Compound; Space group; Case; Functional; Remark; Result; experimental value
monoclinic Cr2 Fe1 K1 Te3; P21/m; -; DFT (PBE); -; cell volume per atom 25.3 Å3/atom; -
trigonal Fe1 Li2 S2; P3m1; -; r2SCAN+rVV10; the magnetic order is undecided; "largest atomic magnetic moment 3.19 μB; μ_0M_s 0.00 T"; -
rhombohedral Al4 Cd1 S1 Sb4; R3m; -; r2SCAN+rVV10; -; cell volume per atom 28.4 Å3/atom; -
hexagonal Ba3 O9 U1 Y2; P63/mmc; -; r2SCAN meta-GGA; -; theoretical band-gap energy 2.02 eV; -
triclinic Ge1 Na2 O6 Ru1; P1; -; r2SCAN meta-GGA; -; net magnetic moment μ 0.00 μ_B/atom; -
BaHoFe2O5; P4/mmm; -; DFT (PBE); 4f moments left out; net magnetic moment μ 0.00 μ_B/atom; -
hexagonal Mn1 N3 Sr3; P63/m; -; r2SCAN meta-GGA; -; "largest atomic magnetic moment 1.27 μB; Fermi-level spin polarization magnitude 0.0 %"; -
trigonal Ga2 Ni2 Sb1 Zn1; P-3m1; -; DFT (PBE); -; "density 7.02 g cm⁻³; E_hull (compound itself excluded from the hull) 53 meV/atom; cohesive energy E_c 3.35 eV/atom; D(E_F) 0.38 per eV per atom"; -
rhombohedral Ge1 Mn2 O6 Ru1; R3; -; r2SCAN meta-GGA; -; E_f -1.69 eV/atom; -
orthorhombic Ga3 Mg4 Sc2; Amm2; -; r2SCAN meta-GGA; -; E_f -0.36 eV/atom; -
Li2Ba2LaN3; P3m1; species: BN; rev-vdW-DF2; -; "energy given off on taking up solid BN 1.16 eV per formula unit of BN; BN uptake by weight in the first reaction step 5.3 %"; -
triclinic Co5 H1; P-1; -; r2SCAN meta-GGA; -; theoretical band-gap energy 0.00 eV; -
cubic Cs2 F6 Ir1 Na1; Fm-3m; -; DFT (PBEsol); -; PBEsol percentage of the other modes' thermal expansion cancelled at 300 K by phonons that stiffen on expansion 0.0 %; -
monoclinic Cl2 F1 Mo1; C2/m; -; r2SCAN+rVV10; -; E_f -1.73 eV/atom; -
monoclinic Ag4 Cu1 Se3 Tl1; C2/m; -; HSE06 hybrid DFT; -; theoretical smallest valence-to-conduction band separation at the same k-point 0.71 eV; -
trigonal F9 Ir1; P-3m1; -; DFT (PBE); -; E_f -1.05 eV/atom; -
trigonal Mn1 Tc3 V2; P-3m1; -; r2SCAN meta-GGA; -; net magnetic moment μ 0.42 μ_B/atom; -
trigonal Ba2 Br1 F3; P-3m1; -; r2SCAN+rVV10; -; theoretical band-gap energy 6.08 eV; -
tetragonal Mn2 O4 Zn1; I41/amd; -; r2SCAN+U; -; "density 5.24 g cm⁻³; E_hull (compound itself excluded from the hull) -23 meV/atom"; density = 5.18 g/cm³ (hetaerolite)
rhombohedral C1 Ca1 N2; R-3m; -; r2SCAN+rVV10; -; net magnetic moment μ 0.00 μ_B/atom; -
hexagonal Cd1 Lu1 Sc1; P63/mmc; -; r2SCAN meta-GGA; -; net magnetic moment μ 0.00 μ_B/atom; -
orthorhombic Ge1 Ta2; Pnma; -; DFT (PBE); -; E_f -0.32 eV/atom; -
LiLuGeO4; P2/c; -; r2SCAN meta-GGA; -; theoretical band-gap energy 4.52 eV; -
rhombohedral Ba3 Ni2 O9 Os1; R3m; -; r2SCAN+U; -; net magnetic moment μ 0.27 μ_B/atom; -